Computed values

When Ta(CH3CH(CH2)CH3)Cl4* on Al-terminated Al3Ta(110) is calculated with r2SCAN+rVV10//rev-vdW-DF2 (remark: the same calculation in rev-vdW-DF2 missed its lab check), the formation energy (against Ta(s), CH4(g), HCl(g) and H2(g)) is -2.65 eV. When CHNH2 adsorbed on the Rh(111) surface is calculated with optB88-vdW//rev-vdW-DF2 (remark: the same calculation in rev-vdW-DF2 missed its lab check), the formation energy (against CH4(g), NH3(g) and H2(g)) is 0.58 eV.